{"compound": "Zn2Cr4CAs", "space_group": "P-3m1", "method": "TM", "remark": "doubtful: it includes the strain energy of another functional's geometry", "heat of formation [eV atom⁻¹]": 0.15}
{"compound": "HfTi2SrO6", "space_group": "P-6m2", "system": "cell parameters taken from SrAl2HfO6", "method": "PBEsol+DMFT", "largest screened d-shell local moment in the paramagnetic phase [μB]": 0.967, "largest instantaneous d-shell magnetic moment [μB]": 1.322}
{"compound": "GaW2C", "space_group": "P63/mmc", "method": "r²SCAN", "heat of formation [eV atom⁻¹]": 0.09}
{"compound": "WTa2Ge2", "space_group": "P4/mbm", "system": "biaxially strained by +3% in the (001) plane", "method": "WC", "D(E) averaged from about 0.2 eV below to about 0.2 eV above EF [states/eV per atom]": 0.598}
{"compound": "ZnLiNaTe2", "space_group": "I-4m2", "method": "EV93", "calculated electronic band gap [eV]": 1.73}
{"compound": "CrCs4GeBr12", "space_group": "R-3m", "system": "under uniaxial strain of +1.5% in the [0001] direction", "method": "PBEsol", "strain averaged over the two transverse directions [%]": -0.292}
{"compound": "LaIr3B", "space_group": "Pm-3m", "method": "PBEsol", "V/N [Å³ per atom]": 15.5}
{"compound": "Ti2SrEuO6", "space_group": "I-42m", "method": "MACE-MPA-0 (machine-learned potential)", "V/N [Å³ per atom]": 12.2}